Simulation summary

1. Si3N4 on (001)-oriented Si, N atom (bonded to 1 H at 1.03 Å and 3 Si at 1.79 to 2.00 Å; bonded to the added H; 0.2 Å into the amorphous Si3N4 from the interface) at interstitial H (charge +1; 0.4 Å into the Si from the interface) in a stack: HSE06 ΔSCF (remark: atoms' shifts narrowly missed their lab check; one small model of the interface) ΔBE(N 1s) vs. the interior mean of defect-free amorphous Si3N4 1.90 eV
2. wurtzite aluminium nitride, Ca_Al-Vac_N associate, charge -2, atom: N with 3 Al at 1.82 to 1.84 Å and 1 Ca at 2.23 Å, 2.2 Å from the defect: PBEsol ΔSCF on r²SCAN geometries (remark: such values missed their lab check) N 1s core-level binding energy shift from the defect-free crystal -1.84 eV
3. silanol-terminated SiO2 (α-cristobalite, (101) face) with 4.9 single ≡Si–OH sites per nm², N atom (in Cl2H2NV; bonded to 2 H and V; donating an H bond to O) of the adsorbed product of the step O-VCl3* + NH3 → O-VCl2(NH2)* + HCl (earlier: VCl4 binds at O-H and loses Cl as HCl), coverage 0.61 per nm²: r²SCAN ΔSCF on r²SCAN+rVV10 geometries (remark: not checked against measurements; the product may have lower forms) XPS chemical shift of N 1s vs. N bonded to 3 H in NH3(g) -1.45 eV, N 1s initial-state shift vs. N bound to 3 H in NH3(g) 1.35 eV, screening term in ΔE_B(N 1s) relative to N bound to 3 H in NH3(g) -2.80 eV
4. Ir(111) surface with a 1/4 ML (2×2) oxygen overlayer in fcc hollow sites, N atom (bonded to 2 C and Hf; N-C 1.45 Å, N-Hf 2.09 Å) of intact adsorbed HfCp(NMe2)3, coverage 0.98 per nm²: r²SCAN ΔSCF on r²SCAN+rVV10 geometries (remark: not checked against measurements; the hole is probably overscreened in this small cell; a charge-transfer final state, so the main line may lie higher) core-level N 1s binding-energy shift (relative to N bonded to 2 C and Hf in gaseous HfCp(NMe2)3, a mean over 3 such atoms, after adding the adsorbate-free surface's work function) 0.11 eV, final-state (screening) part of the N 1s shift (relative to N bonded to 2 C and Hf in gaseous HfCp(NMe2)3, a mean over 3 such atoms, after adding the adsorbate-free surface's work function) -1.47 eV
5. hexagonal boron nitride, Al_B-O_N associate, at the measured lattice, charge +1, atom: N with 2 B at 1.40 to 1.42 Å and 1 Al at 1.74 Å, 1.7 Å from the defect: PBEsol ΔSCF on r²SCAN geometries (remark: such values missed their lab check) N 1s core-level binding energy shift from the defect-free crystal -0.25 eV
6. Si3N4/GaN structure with polar interfaces, N atom (bonded to 2 Si at 1.73 to 1.76 Å and 1 Ga at 1.98 Å; 0.0 Å from the defect's centre; 1.3 Å into the amorphous Si3N4 from the interface at the Ga face (0001) of GaN) at an N dangling bond (backed by two Si and one Ga) (charge +1; 1.3 Å into the amorphous Si3N4 from the interface at the Ga face (0001) of GaN) in a stack: PBEsol ΔSCF on HSE06 geometries (remark: atoms' shifts narrowly missed their lab check; one small model of the interface; includes a wider rearrangement of the stack; includes this model's interface dipole) E_B(N 1s) − ⟨E_B⟩(N 1s inside defect-free GaN) 0.32 eV, initial-state N 1s CLS vs. the mean line of the defect-free GaN interior -0.08 eV, contribution of final-state effects to the nitrogen 1s XPS peak shift from the mean position inside the GaN without the defect 0.40 eV
7. cubic scandium sesquioxide, N_O-Zr_Sc associate, charge 0, on the Sc site with 6 O at 2.08 to 2.16 Å, atom: N with 1 Zr at 2.02 Å and 3 Sc at 2.08 to 2.16 Å, part of the defect: PBEsol ΔSCF on r²SCAN geometries (remark: such values missed their lab check) N 1s BE shift referenced to the nitrogen-on-oxygen defect with charge -1 0.59 eV
8. TaN(100) (cubic, clean, distorted), N atom (bonded to 2 C and Si, and to Ta of the surface; one of 2 alike) of intact adsorbed SiH(NMe2)3, coverage 0.65 per nm²: r²SCAN ΔSCF on r²SCAN+rVV10 geometries (remark: not checked against measurements; the thin slab distorts; the surface is metastable, as it has a lower form; the slab is probably too thin, so it may be 0.4 eV off; the hole is probably overscreened in this small cell) E_B(N 1s) + Φ(adsorbate-free surface) − E_B(N 1s, N bonded to 2 C and Si in gas-phase SiH(NMe2)3) -0.93 eV, final-state (screening) part of the N 1s shift (relative to N bonded to 2 C and Si in gaseous SiH(NMe2)3, after adding the adsorbate-free surface's work function) -2.36 eV
9. amorphous Si3N4 with 4.3 NH2 and 4.3 NH per nm², N atom (in a molecule with no bond to the surface; bonded to 2 H and C; accepting an H bond from N, donating 2 H bonds to N) of intact adsorbed aniline, coverage 0.86 per nm²: r²SCAN ΔSCF on r²SCAN+rVV10 geometries (remark: not checked against measurements; one small patch, and a learned potential made the glass; the surface is metastable, as it has a lower form) N 1s binding energy minus that of N bonded to 2 H and C in gas-phase aniline -2.45 eV, initial-state part of the N 1s shift (relative to N bonded to 2 H and C in gaseous aniline) -0.98 eV, final-state (screening) part of the N 1s shift (relative to N bonded to 2 H and C in gaseous aniline) -1.47 eV
10. amorphous Al2O3 with 7.2 OH per nm², N atom (bonded to 2 C and Ta; one of 4 alike) of intact adsorbed Ta(NMe2)5, coverage 0.45 per nm²: HSE06 ΔSCF on r²SCAN+rVV10 geometries (remark: not checked against measurements; one small patch, and a learned potential made the glass; the surface is metastable, as it has a lower form; partly dissociated, with a bond stretched by over 18%; at best metastable, as a reacted form is lower; a bond of the surface opens) ΔBE(N 1s) referenced to N with 2 C neighbors and one Ta neighbor in gaseous Ta(NMe2)5, 5-atom average -0.51 eV
11. bare Cu(111) surface, N atom (bonded to 2 H and N, and to Cu of the surface) of intact adsorbed tBuNHNH2, coverage 1.14 per nm²: PBEsol ΔSCF on r²SCAN+rVV10 geometries (remark: not checked against measurements) core-level N 1s binding-energy shift (relative to N bonded to 2 H and N in gaseous tBuNHNH2, after adding the adsorbate-free surface's work function) 0.23 eV
12. dimerized Si(100) (2×1) with a monolayer of F, one on each dimer atom, N atom (bonded to 2 C and Zr, and to Si of the surface) of intact adsorbed ZrCp(NMe2)3, coverage 0.85 per nm²: HSE06 ΔSCF on r²SCAN+rVV10 geometries (remark: not checked against measurements; at best metastable, as a reacted form is lower) N 1s BE shift relative to the average over 3 N atoms with 2 C and one Zr neighbor in free ZrCp(NMe2)3 molecules 2.20 eV
13. hydroxylated monoclinic HfO2(-111), with 2.3 terminal OH and 2.3 bridging OH per nm², N atom (in C4H13N2OSn; bonded to 2 C and Sn, and to Hf of the surface) of the adsorbed product of the step O-Sn(NMe2)3* + H2O → O-Sn(NMe2)2(OH)* + HNMe2 (earlier: Sn(NMe2)4 binds at O-H and loses NMe2 as HNMe2), coverage 0.76 per nm²: r²SCAN ΔSCF on r²SCAN+rVV10 geometries (remark: not checked against measurements; the product may have lower forms) N 1s core-level shift relative to N bonded to 2 C and Sn in gas-phase Sn(NMe2)4 0.11 eV, N 1s BE shift (initial-state only, vs. N bound to 2 C and Sn in TDMASn gas) 1.35 eV, final-state effect in the N 1s core-level binding energy shift with respect to N coordinated to 2 C and Sn in gas-phase TDMASn -1.24 eV
14. SiO2-covered Si3N4, N atom (bonded to 3 Si at 1.71 to 1.75 Å; 2.8 Å from the defect's centre; 6.4 Å into the amorphous Si3N4 from the other interface) at an N vacancy (charge +1; 6.2 Å into the amorphous Si3N4 from the interface) in a stack: r²SCAN ΔSCF on HSE06 geometries (remark: atoms' shifts narrowly missed their lab check; one small model of the interface) XPS binding-energy shift of N 1s from the same atom's defect-free value 0.31 eV
15. bare Al(111), N atom (in C2H6N; bonded to 2 C, and to Al of the surface) of reacted Sn(NMe2)4 (split into C6H18N3Sn (on Al) and C2H6N (on Al)), coverage 0.91 per nm²: PBEsol ΔSCF on r²SCAN+rVV10 geometries (remark: not checked against measurements; other products may be lower) vacuum-referenced N 1s binding-energy shift (using the adsorbate-free surface work function) relative to N bonded to 2 C and Sn in gaseous Sn(NMe2)4 -1.73 eV
16. HfO2 on GaN(0001), N atom (bonded to 1 O at 1.48 Å and 3 Ga at 1.95 to 1.99 Å; 0.0 Å from the defect's centre; 0.9 Å into the GaN from the interface at the N face (000-1) of GaN) at an N dangling bond (backed by three Ga) (charge +1; 0.9 Å into the GaN from the interface at the N face (000-1) of GaN) in a stack: PBEsol ΔSCF on HSE06 geometries (remark: atoms' shifts narrowly missed their lab check; one small model of the interface; the defect has rebonded away from its first site) XPS binding-energy shift of N 1s from the same atom's defect-free value 1.38 eV, ΔE_B^initial(N 1s) vs. the same atom without the defect 1.75 eV, core-hole screening contribution to the N 1s shift with respect to the same atom in the absence of the defect -0.37 eV
17. clean InP(110) slab, N atom (in C2H6N; bonded to 2 C, and to P of the surface) of reacted Sn(NMe2)4 (split into C6H18N3Sn (on In) and C2H6N (on P)), coverage 0.68 per nm²: HSE06 ΔSCF on r²SCAN+rVV10 geometries (remark: not checked against measurements; other products may be lower) N 1s core-level shift relative to N bonded to 2 C and Sn in gas-phase Sn(NMe2)4 0.29 eV
18. ZrO2(-111) (monoclinic, hydroxylated, bridging OH at 4.5 nm⁻²), N atom (in C7H11HfN; bonded to 2 C and Hf, and to Zr of the surface) of the adsorbed product of the step O-H* + O-Hf(C5H5)(NMe2)2* → (O)2Hf(C5H5)(NMe2)* + HNMe2 (earlier: HfCp(NMe2)3 binds at O-H and loses NMe2 as HNMe2), coverage 0.75 per nm²: r²SCAN ΔSCF on r²SCAN+rVV10 geometries (remark: not checked against measurements; the product may have lower forms) N 1s binding-energy shift relative to gas-phase HfCp(NMe2)3 (N bonded to 2 C and Hf), averaged over 3 atoms of this kind -0.03 eV, initial-state effect on the N 1s CLBE shift, referenced to N bonded to 2 C and Hf in HfCp(NMe2)3 vapor, mean over 3 such atoms 1.03 eV, ΔBE_FS(N 1s) vs. N bonded to 2 C and Hf in gas-phase CpHf(NMe2)3, averaged over 3 such atoms -1.06 eV
19. alpha-tin(II) oxide, N_O-Vac_O associate, charge -1, atom: N with 4 Sn at 2.15 to 2.20 Å and 3 O at 2.77 to 2.78 Å, part of the defect: r²SCAN ΔSCF (remark: such values missed their lab check) N 1s BE shift referenced to the nitrogen-on-oxygen defect with charge -1 0.12 eV, N 1s BE shift due to initial-state effects, relative to the N-on-O defect at q = -1 0.24 eV, core-hole screening contribution to the N 1s binding-energy shift with respect to substitutional N_O with charge -1 -0.12 eV
20. p(2×2) asymmetric-dimer reconstruction of clean Ge(100), N atom (in C9H17N2Zr; bonded to 2 C and Zr, and to Ge of the surface) of the adsorbed product of the step ZrCp(NMe2)3 → Zr(C5H5)(NMe2)2* + NMe2*, coverage 0.78 per nm²: r²SCAN ΔSCF on r²SCAN+rVV10 geometries (remark: not checked against measurements; the product may have lower forms) N 1s BE shift relative to the average over 3 N atoms with 2 C and one Zr neighbor in free ZrCp(NMe2)3 molecules 0.98 eV, initial-state part of the N 1s shift (relative to N bonded to 2 C and Zr in gaseous ZrCp(NMe2)3, a mean over 3 such atoms) 2.79 eV, final-state (screening) part of the N 1s shift (relative to N bonded to 2 C and Zr in gaseous ZrCp(NMe2)3, a mean over 3 such atoms) -1.81 eV
21. Si4O5N2 on (001)-oriented Si, N atom (bonded to 3 Si at 1.75 to 1.88 Å; 2.9 Å from the defect's centre; 2.0 Å into the amorphous Si4O5N2 from the interface) at an N vacancy (charge 0; spin moment 1 μB; 1.6 Å into the amorphous Si4O5N2 from the interface) in a stack: HSE06 ΔSCF (remark: atoms' shifts narrowly missed their lab check; one small model of the interface; the mean of any spin-split line; the carrier is trapped on other atoms nearby) XPS binding-energy shift of N 1s from the same atom's defect-free value 0.10 eV
22. amorphous InGaZnO4 with a surface OH density of 6.9 nm⁻², N atom (bonded to 2 C and Ga) of intact adsorbed Ga(NMe2)3, coverage 0.86 per nm²: HSE06 ΔSCF on r²SCAN+rVV10 geometries (remark: not checked against measurements; one small patch, and a learned potential made the glass; the surface is metastable, as it has a lower form; a bond of the surface opens) core-level N 1s binding-energy shift (relative to N bonded to 2 C and Ga in gaseous Ga(NMe2)3) -0.77 eV
23. clean NiSi(010) slab (Miller indices referred to the Pnma cell with b shortest), N atom (bonded to H, C and Si) of intact adsorbed SiH2(NHtBu)2, coverage 0.44 per nm²: RPBE ΔSCF on r²SCAN+rVV10 geometries (remark: not checked against measurements; the thin slab distorts; the surface is metastable, as it has a lower form) core-level N 1s binding-energy shift (relative to N bonded to H, C and Si in gaseous SiH2(NHtBu)2, after adding the adsorbate-free surface's work function) -0.34 eV
24. hydroxylated rutile SnO2(110), 4.7 OH_t and 4.7 OH_b per nm², N atom (in C4H12N2Sn; bonded to 2 C and Sn) of the adsorbed product of the step O-H* + O-Sn(NMe2)3* → (O)2Sn(NMe2)2* + HNMe2 (earlier: Sn(NMe2)4 binds at O-H and loses NMe2 as HNMe2), coverage 0.78 per nm²: HSE06 ΔSCF on r²SCAN+rVV10 geometries (remark: not checked against measurements; the product may have lower forms) N 1s core-level shift relative to N bonded to 2 C and Sn in gas-phase Sn(NMe2)4 0.31 eV